Computed values

At the DD-PBE0 level, an O vacancy holding one H in amorphous In-Ga-Zn oxide (In:Ga:Zn = 5:1:6) (remark: a learned potential made the glass; not checked against measurements; in r2SCAN it would probably ionise first at some sites) shows a standard deviation over sites of the lowest single-hop barrier, charge +1, from H on metal to a hydroxyl of 0.33 eV and a site-to-site standard deviation of the lowest H hopping barrier, metal-to-metal hops, q = +1 of 0.43 eV.
According to HISS, H interstitial in amorphous InGaZnO4 (cooling rate 270 K/ps) (remark: a learned potential made the glass; not checked against measurements; in r2SCAN it would probably ionise first at some sites) has a site-to-site standard deviation of the lowest H hopping barrier, metal-to-metal hops, q = -1 of 0.37 eV.
According to HSE06 (relaxed in HSE06), an O vacancy holding two H in amorphous In-Zn oxide (In:Zn = 1:2) (remark: a learned potential made the glass; not checked against measurements; a larger cell would probably lower r2SCAN's barrier at some sites) has a standard deviation across sites of the lowest single-step barrier for H2 formation from two metal-bound H atoms in charge state 0 of 0.26 eV and a site-to-site standard deviation of the lowest single-hop barrier from two metal-bound H atoms to one metal-bound H and a hydroxyl group in charge state 0 of 0.34 eV.
At the DD-PBE0 level, H interstitial in amorphous In-Ga-Zn-O (In:Ga:Zn = 4:1:1) (remark: a learned potential made the glass; not checked against measurements; only 5 of 28 sites gave a value; in r2SCAN it would probably ionise first at most sites; a larger cell would probably lower r2SCAN's barrier at most sites) shows a standard deviation over sites of the lowest single-hop barrier, charge -1, from H on metal to a hydroxyl of 0.51 eV.
According to HSE06 (relaxed in HSE06), a doubly H-occupied O vacancy in amorphous indium gallium oxide (In/Ga = 1/5) (remark: a learned potential made the glass; not checked against measurements) has a site-to-site standard deviation of the lowest H hopping barrier, metal-to-metal hops, q = 0 of 0.38 eV, a site-to-site standard deviation of the lowest single-hop barrier from two metal-bound H atoms to one metal-bound H and a hydroxyl group in charge state 0 of 0.37 eV and a standard deviation across sites of the lowest single-step barrier for H2 formation from two metal-bound H atoms in charge state 0 of 0.28 eV.
At the DD-PBE0 level, an O vacancy occupied by two H in amorphous In-Ga-Zn oxide with In:Ga:Zn = 2:1:2 (remark: a learned potential made the glass; not checked against measurements) shows a site-to-site standard deviation of the lowest H hopping barrier, metal-to-metal hops, q = 0 of 0.15 eV.
At the HSE06 (relaxed in HSE06) level, oxygen vacancy in amorphous gallium–zinc oxide (Ga:Zn atomic ratio 5:1) (remark: a learned potential made the glass; not checked against measurements) shows a site-to-site spread (SD) of the lowest single-jump vacancy barrier, q = +2 of 0.44 eV.
At the HISS level, O vacancy in a-Ga2O3 (remark: a learned potential made the glass; not checked against measurements; in r2SCAN it would probably ionise first at most sites; a larger cell would probably lower r2SCAN's barrier at most sites) shows a site-to-site spread (SD) of the lowest single-jump vacancy barrier, q = 0 of 0.77 eV.
According to HSE06, a V_O filled by one H in amorphous In-Zn-O, In:Zn = 1:3 (remark: a learned potential made the glass; not checked against measurements; only 10 of 21 sites gave a value; in r2SCAN it would probably ionise first at some sites) has a site-to-site standard deviation of the lowest H hopping barrier, metal-to-metal hops, q = +1 of 0.57 eV.
At the r2SCAN level, H interstitial in amorphous In-Ga-Zn-O (In:Ga:Zn = 2:1:3) (remark: a learned potential made the glass; not checked against measurements) shows a standard deviation over sites of the lowest single-hop barrier for proton transfer to another O, charge +1 of 0.20 eV.
According to HSE06, H interstitial in amorphous In-Ga-Zn-O (In:Ga:Zn = 3:1:2) (remark: a learned potential made the glass; not checked against measurements; only 8 of 28 sites gave a value; in r2SCAN it would probably ionise first at some sites; a larger cell would probably lower r2SCAN's barrier at most sites) has a standard deviation over sites of the lowest single-hop barrier, charge -1, from H on metal to a hydroxyl of 0.45 eV.
At the r2SCAN level, an O vacancy holding one H in amorphous Ga-Zn oxide (Ga:Zn = 1:2) (remark: a learned potential made the glass; not checked against measurements) shows a standard deviation over sites of the lowest single-hop barrier, charge +1, from H on metal to a hydroxyl of 0.21 eV and a site-to-site standard deviation of the lowest H hopping barrier, metal-to-metal hops, q = +1 of 0.70 eV.
According to HISS, missing oxygen atom in amorphous In-Ga-Zn oxide with In, Ga and Zn in the atomic ratio 1:2:1 (remark: a learned potential made the glass; not checked against measurements; in r2SCAN it would probably ionise first at most sites; a larger cell would probably lower r2SCAN's barrier at some sites) has a site-to-site spread (SD) of the lowest single-jump vacancy barrier, q = 0 of 0.77 eV.
At the HISS level, interstitial hydrogen in amorphous gallium zinc oxide (Ga:Zn = 1:5) (remark: a learned potential made the glass; not checked against measurements; a larger cell would probably lower r2SCAN's barrier at most sites) shows a standard deviation over sites of the lowest single-hop barrier, charge -1, from H on metal to a hydroxyl of 0.24 eV.
At the HSE06 level, H interstitial in amorphous In-Ga-Zn-O (In:Ga:Zn = 3:1:1) (remark: a learned potential made the glass; not checked against measurements) shows a standard deviation over sites of the lowest single-hop barrier for proton transfer to another O, charge +1 of 0.23 eV.
According to DD-PBE0, an O vacancy occupied by two H in amorphous In-Ga-Zn oxide with In:Ga:Zn = 2:3:1 (remark: a learned potential made the glass; not checked against measurements; in r2SCAN it would probably ionise first at some sites; a larger cell would probably lower r2SCAN's barrier at some sites) has a standard deviation across sites of the lowest single-step barrier for H2 formation from two metal-bound H atoms in charge state 0 of 0.23 eV.
According to HSE06, H interstitial in amorphous In-Ga-Zn-O (In:Ga:Zn = 1:4:1) (remark: a learned potential made the glass; not checked against measurements) has a standard deviation over sites of the lowest single-hop barrier for proton transfer to another O, charge +1 of 0.25 eV.
At the DD-PBE0 level, H interstitial in amorphous In-Ga-Zn-O (In:Ga:Zn = 10:1:1) (remark: a learned potential made the glass; not checked against measurements) shows a standard deviation over sites of the lowest single-hop barrier for proton transfer to another O, charge +1 of 0.25 eV.
At the DD-PBE0 level, an O vacancy in amorphous In-Zn oxide (In:Zn = 1:1) (remark: a learned potential made the glass; not checked against measurements; only 8 of 28 sites gave a value; in r2SCAN it would probably ionise first at most sites; a larger cell would probably lower r2SCAN's barrier at most sites) shows a site-to-site spread (SD) of the lowest single-jump vacancy barrier, q = 0 of 0.46 eV.
At the HSE06 (relaxed in HSE06) level, missing oxygen atom in amorphous In-Ga-Zn oxide with In, Ga and Zn in the atomic ratio 2:1:1 (remark: a learned potential made the glass; not checked against measurements) shows a site-to-site spread (SD) of the lowest single-jump vacancy barrier, q = +2 of 0.27 eV.
According to HSE06, an O vacancy holding two H in amorphous In-Ga-Zn oxide (In:Ga:Zn = 3:2:1) (remark: a learned potential made the glass; not checked against measurements; in r2SCAN it would probably ionise first at some sites; a larger cell would probably lower r2SCAN's barrier at some sites) has a standard deviation across sites of the lowest single-step barrier for H2 formation from two metal-bound H atoms in charge state 0 of 0.22 eV.
According to HSE06, a doubly H-occupied O vacancy in amorphous indium gallium oxide (In/Ga = 2/1) (remark: a learned potential made the glass; not checked against measurements; in r2SCAN it would probably ionise first at most sites) has a site-to-site standard deviation of the lowest H hopping barrier, metal-to-metal hops, q = 0 of 0.48 eV.
At the HSE06 level, an O vacancy in amorphous In-Zn oxide (In:Zn = 1:5) (remark: a learned potential made the glass; not checked against measurements) shows a site-to-site spread (SD) of the lowest single-jump vacancy barrier, q = +2 of 0.36 eV.
According to DD-PBE0, an O vacancy holding two H in amorphous In-Ga-Zn oxide (In:Ga:Zn = 4:2:3) (remark: a learned potential made the glass; not checked against measurements; in r2SCAN it would probably ionise first at some sites; a larger cell would probably lower r2SCAN's barrier at some sites) has a site-to-site standard deviation of the lowest single-hop barrier from two metal-bound H atoms to one metal-bound H and a hydroxyl group in charge state 0 of 0.45 eV.
At the DD-PBE0 level, missing oxygen atom in amorphous In-Ga-Zn oxide with In, Ga and Zn in the atomic ratio 5:1:3 (remark: a learned potential made the glass; not checked against measurements) shows a site-to-site spread (SD) of the lowest single-jump vacancy barrier, q = +2 of 0.36 eV.
According to DD-PBE0, H interstitial in amorphous In-Ga-Zn-O (In:Ga:Zn = 1:1:4) (remark: a learned potential made the glass; not checked against measurements) has a standard deviation over sites of the lowest single-hop barrier for proton transfer to another O, charge +1 of 0.26 eV.
At the DD-PBE0 level, missing oxygen atom in amorphous In-Ga-Zn oxide with In, Ga and Zn in the atomic ratio 1:1:2 (remark: a learned potential made the glass; not checked against measurements; in r2SCAN it would probably ionise first at most sites; a larger cell would probably lower r2SCAN's barrier at most sites) shows a site-to-site spread (SD) of the lowest single-jump vacancy barrier, q = 0 of 0.71 eV.
At the HSE06 level, a doubly H-occupied O vacancy in amorphous indium zinc oxide (In/Zn = 5/1) (remark: a learned potential made the glass; not checked against measurements) shows a site-to-site standard deviation of the lowest H hopping barrier, metal-to-metal hops, q = 0 of 0.22 eV.
According to DD-PBE0, interstitial hydrogen in amorphous indium gallium oxide (In:Ga = 1:1) (remark: a learned potential made the glass; not checked against measurements; only 9 of 32 sites gave a value; in r2SCAN it would probably ionise first at some sites; a larger cell would probably lower r2SCAN's barrier at some sites) has a standard deviation over sites of the lowest single-hop barrier, charge -1, from H on metal to a hydroxyl of 0.43 eV.
At the r2SCAN level, interstitial hydrogen in amorphous indium gallium oxide (In:Ga = 1:2) (remark: a learned potential made the glass; not checked against measurements; in r2SCAN it would probably ionise first at some sites) shows a site-to-site standard deviation of the lowest H hopping barrier, metal-to-metal hops, q = -1 of 0.35 eV.